Simulation summary

hybrid DFT (HSE06) gives the vacancy-N pair (VO–NO) in tetragonal GeO₂ (charge 0, spin 1/2, about C2v symmetry, nucleus: Ge with 6 O at 1.87 to 1.92 Å, 5.33 Å from the atom with the most spin, mean of 4 alike) (remark: this charge is never the stable one; the isotropic part lacks core polarization) a principal ⁷³Ge hyperfine value (smallest in size) of -9.90 MHz, a principal ⁷³Ge hyperfine value (middle in size) of -9.92 MHz and a principal ⁷³Ge hyperfine value (largest in size) of -10.2 MHz.